Q: What does PET-OMat-S (machine-learned potential) give for CuAu$_{3}$ in Pm$\bar{3}$m?
A: The Voigt–Reuss–Hill shear modulus is 23.56 GPa, the VRH Young's modulus is 66.87 GPa, the elastic stiffness c11 is 157.6 GPa, the elastic stiffness c12 is 128.5 GPa, the elastic stiffness c44 is 32.52 GPa and the polycrystalline Poisson's ratio ν (Hill average) is 0.419.

Task: estimate the SevenNet-l3i5 (machine-learned potential) result for HfWN2 in P-6.
Answer: Voigt–Reuss–Hill shear modulus 65.39 GPa, VRH Young's modulus 181.4 GPa, elastic stiffness c11 320.2 GPa, elastic stiffness c12 243.8 GPa, elastic stiffness c13 206.2 GPa and elastic stiffness c33 469.5 GPa

Task: estimate the PET-OMat-S (machine-learned potential) result for MgCoO2 in R-3m.
Answer: Voigt–Reuss–Hill shear modulus 102.4 GPa, VRH Young's modulus 248.7 GPa, elastic stiffness c11 289.8 GPa, elastic stiffness c12 78.26 GPa, elastic stiffness c13 66.68 GPa and elastic stiffness c33 301.2 GPa

Task: estimate the PET-OMat-S (machine-learned potential) result for AlSc$_{2}$N$_{3}$ in Immm.
Answer: Voigt–Reuss–Hill shear modulus 146.5 GPa and VRH Young's modulus 356.4 GPa

Task: estimate the GFN1-xTB (tight binding) result for Ga3BP4 in R3m.
Answer: Voigt–Reuss–Hill shear modulus 40.06 GPa, VRH Young's modulus 103.5 GPa, elastic stiffness c11 131.9 GPa, elastic stiffness c12 62.57 GPa, elastic stiffness c13 46.23 GPa and elastic stiffness c33 174.1 GPa

Task: estimate the LDA result for LiAsO$_{3}$ in R$\bar{3}$c.
Answer: Voigt–Reuss–Hill shear modulus 33.35 GPa, VRH Young's modulus 84.20 GPa, elastic stiffness c11 139.9 GPa, elastic stiffness c12 52.94 GPa and elastic stiffness c13 16.99 GPa

Q: What does PBEsol give for ordered Ga$_{0.5}$Al$_{0.5}$P$_{0.5}$Sb$_{0.5}$ in Pmm2?
A: The Voigt–Reuss–Hill shear modulus is 37.15 GPa and the VRH Young's modulus is 93.82 GPa.

Q: What does PBE give for ScAuSn in F$\bar{4}$3m (on the lattice of LuAuSn)?
A: The Voigt–Reuss–Hill shear modulus is 36.80 GPa, the VRH Young's modulus is 92.49 GPa, the elastic stiffness c11 is 97.87 GPa, the elastic stiffness c12 is 46.01 GPa, the elastic stiffness c44 is 46.54 GPa and the polycrystalline Poisson's ratio ν (Hill average) is 0.257.

Q: What does SevenNet-0 (machine-learned potential) give for MnFePtNi$_{9}$ in P4mm?
A: The Voigt–Reuss–Hill shear modulus is 59.66 GPa, the VRH Young's modulus is 162.8 GPa, the elastic stiffness c11 is 246.0 GPa, the elastic stiffness c12 is 174.0 GPa, the elastic stiffness c13 is 178.1 GPa and the elastic stiffness c33 is 241.6 GPa.

Q: What does rigid-ion Morse (force field) give for ScAlO$_{3}$ in Cm?
A: The Voigt–Reuss–Hill shear modulus is 73.66 GPa, the VRH Young's modulus is 194.0 GPa, the polycrystalline Poisson's ratio ν (Hill average) is 0.317, the polycrystalline longitudinal elastic wave velocity v$_{l}$ is 8.546 km s⁻¹, the aggregate shear-wave velocity V$_{S}$ is 4.426 km s⁻¹ and the elastic Debye temperature θ$_{D}$ is 671.6 K.
Experiment gives ScAlO3 (perovskite, Pnma) a shear modulus of 140 GPa (isotropic aggregate), a longitudinal speed of sound of 10.08 km/s (isotropic aggregate value) and a transverse speed of sound of 5.72 km/s (isotropic aggregate value).

Q: What does PBEsol give for ordered In$_{0.5}$Ga$_{0.25}$Al$_{0.25}$O in P$\bar{3}$m1 (remark: doubtful)?
A: The Voigt–Reuss–Hill shear modulus is 85.08 GPa, the VRH Young's modulus is 214.5 GPa, the elastic stiffness c11 is 283.0 GPa, the elastic stiffness c12 is 84.29 GPa, the elastic stiffness c13 is 51.15 GPa and the elastic stiffness c33 is 413.7 GPa.

Q: What does MACE-MPA-0 (machine-learned potential) give for InLiO in P4/mmm?
A: The Voigt–Reuss–Hill shear modulus is 31.23 GPa, the VRH Young's modulus is 81.81 GPa, the elastic stiffness c11 is 130.5 GPa, the elastic stiffness c12 is 13.92 GPa, the elastic stiffness c13 is 28.60 GPa and the elastic stiffness c33 is 292.2 GPa.

Task: estimate the PET-OMat-S (machine-learned potential) result for VNbCN in P3m1.
Answer: Voigt–Reuss–Hill shear modulus 130.6 GPa, VRH Young's modulus 340.6 GPa, elastic stiffness c11 495.8 GPa, elastic stiffness c12 181.0 GPa, elastic stiffness c13 180.3 GPa and elastic stiffness c33 540.3 GPa

Q: What does MACE-MPA-0 (machine-learned potential) give for Cs4SnPb3Br12 in Im-3m?
A: The Voigt–Reuss–Hill shear modulus is 8.18 GPa, the VRH Young's modulus is 21.65 GPa, the elastic stiffness c11 is 44.01 GPa, the elastic stiffness c12 is 8.73 GPa, the elastic stiffness c44 is 4.60 GPa and the polycrystalline Poisson's ratio ν (Hill average) is 0.324.

Task: estimate the SevenNet-l3i5 (machine-learned potential) result for PdNi in Imma.
Answer: Voigt–Reuss–Hill shear modulus 63.55 GPa, VRH Young's modulus 169.3 GPa, max. Γ phonon freq. (computed cell) 250.1 cm-1, relative energy vs. R$\bar{3}$m ordering -17.15 meV atom⁻¹, polycrystalline Poisson's ratio ν (Hill average) 0.332 and polycrystalline longitudinal elastic wave velocity v$_{l}$ 4.968 km s⁻¹

Task: estimate the MACE-MPA-0 (machine-learned potential) result for RuCo$_{2}$NiSi$_{8}$ in P4/mmm.
Answer: Voigt–Reuss–Hill shear modulus 45.38 GPa, VRH Young's modulus 125.4 GPa, elastic stiffness c11 243.7 GPa, elastic stiffness c12 117.5 GPa, elastic stiffness c13 166.1 GPa and elastic stiffness c33 205.8 GPa

Task: estimate the PBEsol result for LiMgAs in P4/nmm (on the lattice of LiMgSb).
Answer: Voigt–Reuss–Hill shear modulus 9.56 GPa, VRH Young's modulus 24.61 GPa, elastic stiffness c11 54.25 GPa, elastic stiffness c12 -3.06 GPa, elastic stiffness c13 3.54 GPa and elastic stiffness c33 57.19 GPa

Task: estimate the PET-OMAD-S (machine-learned potential) result for MgCd2ZnS4 in P3m1.
Answer: Voigt–Reuss–Hill shear modulus 19.43 GPa, VRH Young's modulus 52.72 GPa, elastic stiffness c11 86.65 GPa, elastic stiffness c12 49.29 GPa, elastic stiffness c13 43.30 GPa and elastic stiffness c33 107.9 GPa

Task: estimate the MACE-MPA-0 (machine-learned potential) result for YTiAl$_{2}$O$_{6}$ in R3.
Answer: Voigt–Reuss–Hill shear modulus 82.69 GPa, VRH Young's modulus 215.7 GPa, elastic stiffness c11 325.6 GPa, elastic stiffness c12 165.2 GPa, elastic stiffness c13 111.1 GPa and elastic stiffness c33 254.0 GPa

Task: estimate the GFN1-xTB (tight binding) result for ordered Sn$_{0.25}$Si$_{0.75}$ in P$\bar{4}$m2.
Answer: Voigt–Reuss–Hill shear modulus 32.23 GPa, VRH Young's modulus 85.30 GPa, elastic stiffness c11 127.0 GPa, elastic stiffness c12 45.80 GPa, elastic stiffness c13 65.31 GPa and elastic stiffness c33 116.9 GPa

Task: estimate the PET-OMat-S (machine-learned potential) result for Ta3Zr3Sb2 in Pmm2.
Answer: Voigt–Reuss–Hill shear modulus 36.82 GPa and VRH Young's modulus 100.7 GPa

Task: estimate the SevenNet-0 (machine-learned potential) result for anti-Ruddlesden-Popper Sr$_{4}$P$_{2}$O in I4/mmm.
Answer: Voigt–Reuss–Hill shear modulus 26.30 GPa, VRH Young's modulus 67.20 GPa, elastic stiffness c11 83.99 GPa, elastic stiffness c12 28.16 GPa, elastic stiffness c13 33.16 GPa and elastic stiffness c33 98.70 GPa

Q: What does MACE-MPA-0 (machine-learned potential) give for In4PAs3 in R3m?
A: The Voigt–Reuss–Hill shear modulus is 22.28 GPa, the VRH Young's modulus is 59.07 GPa, the elastic stiffness c11 is 93.00 GPa, the elastic stiffness c12 is 41.47 GPa, the elastic stiffness c13 is 34.90 GPa and the elastic stiffness c33 is 99.96 GPa.

Task: estimate the SevenNet-0 (machine-learned potential) result for EuZrS$_{2}$F$_{2}$ in P4mm.
Answer: Voigt–Reuss–Hill shear modulus 46.46 GPa, VRH Young's modulus 121.0 GPa, elastic stiffness c11 150.8 GPa, elastic stiffness c12 60.62 GPa, elastic stiffness c13 79.21 GPa and elastic stiffness c33 192.7 GPa